[r2SCAN+rVV10] a-GeS2, one Xe atom, energetically preferred site in one glass model, centered 3.11 Å from the nearest atom of the unperturbed network, closest approach Xe–Ge at 3.43 Å, guest at rest (remark: a learned potential made the glass): Bader atomic charge Q(Xe) = 0.03 e, maximum displacement d_max of any glass atom = 0.36 Å, deformation energy of the glass = 0.11 eV